1. Zn₂LaBiO₆ (R3̄, #148), shear strain of +5.4% between the [112̄0] and [11̄00] directions: r2SCAN strain energy 7.524 meV atom⁻¹, σ_shear 3.132 GPa
2. 6H-SiC (P63mc), +5.4% shear strain between [11-20] and [1-100]: LDA (remark: doubtful: the result may have an error that comes from the set-up or the analysis) electron band mass 0.41 m₀; vs observed: unstrained SiC (6H, P63mc): electron mass 0.69 m_e
3. SrZn2Sb2 (P-3m1), -1.2% uniaxial strain along [1-100]: r2SCAN strain energy 0.795 meV atom⁻¹, uniaxial stress (tension positive) -0.952 GPa
4. Fe₃CoPdNi (P4mm, #99): PBEsol+DMFT largest screened d-shell local moment in the paramagnetic phase 2.577 μ_B, largest equal-time local magnetic moment of any d shell 2.771 μ_B
5. ZrTi₂Pd₅ (I4/mmm, #139): PBEsol N(E) within ~0.4 eV of EF 0.719 states/eV per atom, maximum phonon frequency at Γ (simulation cell) 238.9 cm-1, ΔE vs. Imm2 order 12.76 meV atom⁻¹
6. ScFeSi (Pnma): PBEsol ΔEf -0.76 eV per atom
7. NiFeSb₂O₈ (Cmmm, #65): r2SCAN cell volume per atom 10.6 Å3/atom
8. BaSrCo4P8 (P4/mmm), at 12 GPa: r2SCAN cell volume per atom 15.4 Å3/atom
9. In2Al4As5Bi (P3m1), -0.75% biaxial strain in the (0001) plane: AM05 cell volume per atom 25.8 Å3/atom
10. CaAg₂GeSSe₃ (P1, #1): PBEsol lattice parameter a 6.149 Å, cell parameter along the b axis 6.172 Å, length of lattice vector c 6.203 Å, theoretical density 5.326 g/cc, avg. NN distance rNN 2.429 Å
11. Hf2ZrTiO8 (C2/m), +1.5% biaxial strain in the (001) plane: r2SCAN electron band mass 1.23 m₀
12. Mn₆C₂O (P4̄2₁m, #113): r2SCAN net magnetization 2.07 μ_B/atom
13. CsHg₂AlTe₄ (I222, #23): r2SCAN Debye temperature from elastic constants 111.6 K
14. PtAgF6 (R-3), +3% uniaxial strain along [1-100]: PBEsol cell volume per atom 13.9 Å3/atom
15. C4H4O2 (P-1): GLLB-SC (remark: doubtful) hole eff. mass (directional harmonic avg.) 3.590 m₀
16. PdTa₂O₆ (P4₂/mnm, #136): LDA (remark: doubtful: a missing or small moment may come from starting with too little spin, or none) N(E) within ~0.4 eV of EF 0.476 states/eV per atom